We ran GAM on Pt2Pd2Zn (space group C2/m) and found that its cell volume per atom is 15.6 A^3/atom. When AlBPSb (space group P3m1) (-1% biaxial strain in the (0001) plane) is calculated with DFT (PBEsol), the cell volume per atom is 18.9 A^3/atom.